formula	symmetry	method	computed bandgap energy [eV]
Cu4PbCdO6	Pmm2	r2SCAN+D3(BJ)	0.00